Calculated properties

crystal  space group  case  method  remark  smallest-magnitude principal value of the ¹⁷⁷Hf hyperfine tensor [MHz]  ¹⁷⁷Hf principal hyperfine coupling constant (middle by magnitude) [MHz]  hafnium-177 hyperfine interaction tensor eigenvalue farthest from zero [MHz]
monoclinic HfO<sub>2</sub>  P2<sub>1</sub>/c  N–F complex (N<sub>O</sub>–F<sub>O</sub>), charge -1, spin 1/2, on the O site with 4 Hf at a mean 2.20 Å and the O site with 3 Hf at a mean 2.08 Å, about C1 symmetry, nucleus: Hf with 7 O at 2.05 to 2.23 Å, 3.38 Å from the atom with the most spin  HSE06  hardly checked against measurements for such a metal; the orbital term is left out, and may be large; the isotropic part lacks core polarization  15.7  18.5  18.8